First-principles data

## eta-Ti3Cu3O, S(O), substitution level 1/4
r²SCAN results
ΔE_sub: 3.39 eV

## silver zinc indium selenide (AgZnInSe3) (Cm, monoclinic), Hg(In), substitution level 1/6
r²SCAN results
ΔE_sub: 1.61 eV

## intermetallic AuInBi (C2/m, monoclinic), Sn(Bi), substitution level 1/8
PBEsol results
ΔE_sub: 0.00 eV

## hexagonal GeSb4Te7, Y(Sb) (site 1 of 2), substitution level 1/12
r2SCAN+rVV10 results
remark: doubtful
ΔE_sub: -3.60 eV

## Cu2CdGeSe2Te2 (Fmm2, orthorhombic), Br(Te), substitution level 1/8
LDA results
ΔE_sub: -0.39 eV

## Y2ScZn (P4mm), Lu substituting for Y (next to 1 Sc, 8 Y and 4 Zn), 1 in 16
SevenNet-l3i5 (machine-learned potential) results
ΔE_sub: 0.07 eV

## barium indium antimonide (BaInSb) (Pnma, orthorhombic), Si(Sb), substitution level 1/8
PBEsol results
ΔE_sub: 1.25 eV

## calcium iridium phosphide (CaIrP) (P2_13, cubic), Au(Ir), substitution level 1/8
PBEsol results
ΔE_sub: 0.65 eV